Simulation summary

Q: What does transition-state theory on r2SCAN+rVV10 give for the reaction O-H* + HfCl4 → O-HfCl3* + HCl at a full inhibitor layer of butyltrihydroxysilane (bound by Si(nBu)(OH)3 + H* → SiC4H11O2* + H2O; 2.8 per nm²), less one molecule per cell, on a-SiO2 with an OH site density of 4.1 sites/nm² (lateral cell area 1.45 nm², under 10 Pa of gas) (remark: not checked against measurements; one patch of a glass that a learned potential made; the slab has a lower form; the top may be a constrained point on the way into the layer; with estimated vibrations)?
A: The Arrhenius Ea of the reaction from the adsorbed state at 250 °C is 0.58 eV, the log10 A (s⁻¹), reaction from the adsorbed state, 250 °C is 13.1, the log10 of the surface reaction rate constant relative to the adsorbed state, k in s⁻¹, T = 250 °C is 7.6, the log10 of the reverse rate constant in s⁻¹ at 250 °C is 9.2 and the log10 γ (γ = reaction probability per collision) at 250 °C is 0.0.